Simulation summary

low-density a-InGaZnO4 (ρ = 5.24 g/cm³), O atom (bonded to 3 In; 1.97 Å from the defect) at an O vacancy (charge +2; the missing O was bonded to 3 In and 1 Zn; nearest metals In at 2.4 Å, In at 2.6 Å, Zn at 2.8 Å, In at 3.2 Å and Zn at 3.3 Å) | r2SCAN meta-GGA (remark: such values missed their lab check; a learned potential made the glass; includes a lasting rearrangement of the glass) | quadrupole coupling C_Q of ¹⁷O: 5.12 MHz | field-gradient asymmetry η: 0.74